DFT results

pair of neutral S and Xe atoms in vacuum, lowest state found, referenced to the free atoms by scalar-relativistic PBE0 (remark: not checked against measurements) -> V(r = 0.6 Å) 928.7 eV, V(r = 0.7 Å) 561.7 eV, V(r = 0.8 Å) 357.4 eV, V(r = 0.9 Å) 240.1 eV, V(r = 1 Å) 164.9 eV, V(r = 1.1 Å) 113.7 eV
pair of neutral C and Br atoms in vacuum, lowest state found, referenced to the free atoms by scalar-relativistic r²SCAN (remark: not checked against measurements) -> V(r = 0.125 Å) 9935.9 eV, V(r = 0.15 Å) 7158.0 eV, V(r = 0.2 Å) 4099.8 eV, V(r = 0.25 Å) 2612.9 eV, V(r = 0.3 Å) 1789.8 eV, V(r = 0.35 Å) 1244.4 eV
pair of neutral Cd and W atoms in vacuum, lowest state found, referenced to the free atoms by scalar-relativistic LDA (remark: not checked against measurements; lacks spin-orbit coupling, which matters here) -> V(r = 1.8 Å) 8.765 eV, V(r = 2 Å) 3.235 eV, V(r = 2.2 Å) 0.621 eV, V(r = 2.4 Å) -0.501 eV, V(r = 2.6 Å) -0.890 eV
pair of neutral I and Ir atoms in vacuum, lowest state found, referenced to the free atoms by scalar-relativistic ωB97M-V (remark: not checked against measurements; lacks spin-orbit coupling, which matters here) -> V(r = 1.2 Å) 135.7 eV, V(r = 1.3 Å) 87.39 eV, V(r = 1.4 Å) 55.27 eV, V(r = 1.5 Å) 34.46 eV, V(r = 1.6 Å) 20.91 eV, V(r = 1.8 Å) 6.341 eV
pair of neutral Be and Sc atoms in vacuum, lowest state found, referenced to the free atoms by scalar-relativistic CCSD(T) (remark: not checked against measurements) -> V(r = 0.3 Å) 866.1 eV, V(r = 0.35 Å) 598.9 eV, V(r = 0.4 Å) 428.9 eV, V(r = 0.45 Å) 318.1 eV, V(r = 0.5 Å) 243.6 eV, V(r = 0.6 Å) 152.1 eV
an isolated pair of neutral Cr and Ge atoms, lowest electronic state found, relative to the separate atoms by scalar-relativistic LDA (remark: not checked against measurements) -> V(r = 2 Å) -1.684 eV, V(r = 2.2 Å) -2.300 eV
pair of neutral Sr and Cs atoms in vacuum, lowest state found, referenced to the free atoms by scalar-relativistic PBE0 (remark: not checked against measurements) -> V(r = 2.4 Å) 4.004 eV, V(r = 2.6 Å) 2.544 eV, V(r = 2.8 Å) 1.702 eV, V(r = 3 Å) 1.174 eV, V(r = 3.25 Å) 0.751 eV, V(r = 3.5 Å) 0.496 eV
pair of neutral Au and Hg atoms in vacuum, lowest state found, referenced to the free atoms by scalar-relativistic MP2 (remark: not checked against measurements) -> V(r = 2.6 Å) -0.610 eV
an isolated pair of neutral He and Kr atoms, lowest electronic state found, relative to the separate atoms by scalar-relativistic MP2 (remark: the same calculation in r2SCAN missed its lab check on noble gases' repulsion below 80 eV) -> V(r = 0.3 Å) 628.2 eV, V(r = 0.35 Å) 450.7 eV, V(r = 0.4 Å) 335.5 eV, V(r = 0.45 Å) 254.4 eV, V(r = 0.5 Å) 194.5 eV, V(r = 0.6 Å) 116.3 eV
an isolated pair of neutral Co and Zr atoms, lowest electronic state found, relative to the separate atoms by scalar-relativistic CCSD(T) (remark: not checked against measurements) -> V(r = 0.35 Å) 4754.6 eV, V(r = 0.4 Å) 3312.9 eV, V(r = 0.45 Å) 2371.2 eV, V(r = 0.5 Å) 1728.0 eV, V(r = 0.6 Å) 972.4 eV, V(r = 0.7 Å) 530.7 eV
an isolated pair of neutral Sc and Ni atoms, lowest electronic state found, relative to the separate atoms by scalar-relativistic Hartree-Fock (remark: not checked against measurements) -> V(r = 0.5 Å) 1075.9 eV, V(r = 0.6 Å) 550.1 eV, V(r = 0.7 Å) 298.5 eV, V(r = 0.8 Å) 173.3 eV, V(r = 0.9 Å) 106.0 eV, V(r = 1 Å) 66.63 eV
pair of neutral Li and Tc atoms in vacuum, lowest state found, referenced to the free atoms by scalar-relativistic Hartree-Fock (remark: not checked against measurements) -> V(r = 0.35 Å) 803.4 eV, V(r = 0.4 Å) 569.7 eV, V(r = 0.45 Å) 411.3 eV, V(r = 0.5 Å) 302.8 eV, V(r = 0.6 Å) 173.9 eV, V(r = 0.7 Å) 106.3 eV
pair of neutral As and Re atoms in vacuum, lowest state found, referenced to the free atoms by scalar-relativistic CCSD(T) (remark: not checked against measurements; lacks spin-orbit coupling, which matters here) -> V(r = 1 Å) 191.1 eV, V(r = 1.1 Å) 121.5 eV, V(r = 1.2 Å) 78.29 eV, V(r = 1.3 Å) 50.40 eV, V(r = 1.4 Å) 31.69 eV, V(r = 1.5 Å) 18.76 eV
pair of neutral Co and Tc atoms in vacuum, lowest state found, referenced to the free atoms by scalar-relativistic ωB97M-V (remark: not checked against measurements) -> V(r = 0.6 Å) 1002.0 eV, V(r = 0.7 Å) 536.3 eV, V(r = 0.8 Å) 299.5 eV, V(r = 0.9 Å) 173.9 eV, V(r = 1 Å) 103.1 eV, V(r = 1.1 Å) 60.99 eV
an isolated pair of neutral F and Rh atoms, lowest electronic state found, relative to the separate atoms by scalar-relativistic PBE0 (remark: not checked against measurements) -> V(r = 0.2 Å) 7651.4 eV, V(r = 0.25 Å) 4741.2 eV, V(r = 0.3 Å) 3083.6 eV, V(r = 0.35 Å) 2104.1 eV, V(r = 0.4 Å) 1497.1 eV, V(r = 0.45 Å) 1094.7 eV
pair of neutral Cl and Tl atoms in vacuum, lowest state found, referenced to the free atoms by scalar-relativistic Hartree-Fock (remark: not checked against measurements; lacks spin-orbit coupling, which matters here) -> V(r = 1.6 Å) 12.48 eV, V(r = 1.8 Å) 3.492 eV, V(r = 2 Å) -0.671 eV, V(r = 2.2 Å) -2.459 eV
pair of neutral C and Re atoms in vacuum, lowest state found, referenced to the free atoms by scalar-relativistic Hartree-Fock (remark: not checked against measurements; lacks spin-orbit coupling, which matters here) -> V(r = 1.4 Å) 1.768 eV, V(r = 1.5 Å) -0.198 eV
an isolated pair of neutral In and Hf atoms, lowest electronic state found, relative to the separate atoms by scalar-relativistic r²SCAN (remark: not checked against measurements) -> V(r = 0.4 Å) 7875.1 eV, V(r = 0.45 Å) 5424.6 eV, V(r = 0.5 Å) 3831.7 eV, V(r = 0.6 Å) 2066.8 eV, V(r = 0.7 Å) 1181.3 eV, V(r = 0.8 Å) 691.7 eV
pair of neutral Nb and Ba atoms in vacuum, lowest state found, referenced to the free atoms by scalar-relativistic Hartree-Fock (remark: not checked against measurements) -> V(r = 2.4 Å) 1.279 eV, V(r = 2.6 Å) 0.431 eV
pair of neutral Mg and Te atoms in vacuum, lowest state found, referenced to the free atoms by scalar-relativistic r²SCAN (remark: not checked against measurements) -> V(r = 0.2 Å) 11004.8 eV, V(r = 0.25 Å) 6786.6 eV, V(r = 0.3 Å) 4515.2 eV, V(r = 0.35 Å) 3149.5 eV, V(r = 0.45 Å) 1612.0 eV, V(r = 0.5 Å) 1192.2 eV
an isolated pair of neutral Be and Te atoms, lowest electronic state found, relative to the separate atoms by scalar-relativistic Hartree-Fock (remark: not checked against measurements) -> V(r = 0.125 Å) 9503.3 eV, V(r = 0.15 Å) 6943.7 eV, V(r = 0.2 Å) 4106.4 eV, V(r = 0.25 Å) 2595.3 eV, V(r = 0.3 Å) 1714.8 eV, V(r = 0.35 Å) 1185.4 eV
pair of neutral Sn and Bi atoms in vacuum, lowest state found, referenced to the free atoms by scalar-relativistic PBE0 (remark: not checked against measurements; lacks spin-orbit coupling, which matters here) -> V(r = 2 Å) 3.063 eV, V(r = 2.2 Å) -0.309 eV, V(r = 2.4 Å) -1.590 eV
pair of neutral H and Ar atoms in vacuum, lowest state found, referenced to the free atoms by scalar-relativistic Hartree-Fock (remark: not checked against measurements) -> V(r = 0.05 Å) 3727.6 eV, V(r = 0.07 Å) 2391.5 eV, V(r = 0.1 Å) 1433.9 eV, V(r = 0.125 Å) 1014.5 eV, V(r = 0.15 Å) 754.1 eV, V(r = 0.2 Å) 463.7 eV
pair of neutral V and Zn atoms in vacuum, lowest state found, referenced to the free atoms by scalar-relativistic CCSD(T) (remark: not checked against measurements) -> V(r = 2.2 Å) 0.493 eV, V(r = 2.4 Å) 0.091 eV
pair of neutral Al and Sb atoms in vacuum, lowest state found, referenced to the free atoms by scalar-relativistic CCSD(T) (remark: not checked against measurements; the basis may hold a barely bound electron too tightly) -> V(r = 0.4 Å) 2353.9 eV
pair of neutral Os and Bi atoms in vacuum, lowest state found, referenced to the free atoms by scalar-relativistic MP2 (remark: not checked against measurements) -> V(r = 0.45 Å) 8216.1 eV, V(r = 1 Å) 379.2 eV, V(r = 1.1 Å) 244.0 eV
pair of neutral Br and Ta atoms in vacuum, lowest state found, referenced to the free atoms by scalar-relativistic r²SCAN (remark: not checked against measurements; lacks spin-orbit coupling, which matters here) -> V(r = 1.8 Å) 2.189 eV, V(r = 2 Å) -1.936 eV, V(r = 2.2 Å) -3.714 eV
an isolated pair of neutral Cu and Tc atoms, lowest electronic state found, relative to the separate atoms by scalar-relativistic r²SCAN (remark: not checked against measurements) -> V(r = 0.3 Å) 7969.8 eV, V(r = 0.35 Å) 5358.4 eV, V(r = 0.4 Å) 3711.0 eV, V(r = 0.45 Å) 2646.9 eV, V(r = 0.5 Å) 1945.3 eV, V(r = 0.6 Å) 1036.3 eV
pair of neutral Sn and Ir atoms in vacuum, lowest state found, referenced to the free atoms by scalar-relativistic PBE0 (remark: not checked against measurements; lacks spin-orbit coupling, which matters here) -> V(r = 1.8 Å) 5.113 eV, V(r = 2 Å) -1.096 eV, V(r = 2.2 Å) -3.288 eV
pair of neutral Kr and Pb atoms in vacuum, lowest state found, referenced to the free atoms by scalar-relativistic Hartree-Fock (remark: not checked against measurements) -> V(r = 0.8 Å) 690.2 eV, V(r = 0.9 Å) 429.8 eV, V(r = 1 Å) 274.2 eV
pair of neutral Rb and Zr atoms in vacuum, lowest state found, referenced to the free atoms by scalar-relativistic MP2 (remark: not checked against measurements) -> V(r = 1.4 Å) 43.55 eV, V(r = 1.5 Å) 30.14 eV, V(r = 1.6 Å) 20.86 eV, V(r = 1.8 Å) 9.839 eV, V(r = 2 Å) 4.612 eV, V(r = 2.2 Å) 2.165 eV
pair of neutral Mg and Zn atoms in vacuum, lowest state found, referenced to the free atoms by scalar-relativistic CCSD(T) (remark: not checked against measurements) -> V(r = 0.5 Å) 717.9 eV, V(r = 0.6 Å) 417.1 eV, V(r = 0.7 Å) 255.7 eV, V(r = 0.8 Å) 154.4 eV, V(r = 0.9 Å) 93.77 eV, V(r = 1 Å) 58.95 eV